Computed values

At the DFT-HSE06 level, the AlBCu2S4(100) surface (I-4, no. 82) (film thickness 12.7 Å) shows a nearest-neighbor distance averaged over all atoms of 2.037 Å, a height difference between the highest and lowest nuclei in the film of 13.35 Å and a min. internuclear distance of 1.732 Å.
At the BEEF-vdW level, AlGaInMn3 (Pm, no. 6) (remark: doubtful: it includes the strain energy of another functional's geometry) shows an energy relative to the composition-weighted average of Mn3Ga2Al and Mn3In2Al in their Cmmm forms of 27.86 meV/atom.
At the DFT-r2SCAN level, C on the O site (C_O) in spinel Mg2O4V (1 in every 16 substituted) shows a mean density of states in a window of roughly ±0.4 eV centred on E_F of 0.201 states/eV per atom, a spin polarisation of the electronic states near the Fermi level of 65.46 %, a total spin magnetic moment of the cell of 2 μ_B and a largest atomic spin magnetic moment of 0.799 μ_B.
According to PBEsol+DMFT, Mn2NiPd (P4/mmm, no. 123) has a maximum long-time d-shell magnetic moment in the paramagnetic phase of 3.755 μ_B and a largest instantaneous d-electron local moment of 3.866 μ_B.
At the DFT-HSE06 level, the ordered In0.5Ga0.5P(11-20) surface (R-3m, no. 166) (film thickness 8.0 Å) shows a computed direct band gap of 1.509 eV. Experimentally, bulk In0.5Ga0.5P (alloy, F-43m) has a band gap of 1.85 eV (direct).
According to HSEsol, the (101) surface of CaCl2 (P42/mnm) (3.5 Å film) has a computed band gap E_g of 5.71 eV. Measurements on bulk CaCl2 (Pnnm) find a band gap of 10.5 eV (single crystal, XPS and quantum yield).
According to DFT-PBEsol, I on the S site (I_S) (4-fold site) in trivanadium tetrasulfide (V3S4) (P63/m, no. 176) (1 in every 16 substituted) has a substitution energy of 1.47 eV.
According to vdW-DF3-opt2, the MoV(110) surface (Pm-3m, no. 221) (film thickness 10.7 Å) has a mean density of states in a window of roughly ±0.2 eV centred on E_F of 0.928 states/eV per atom.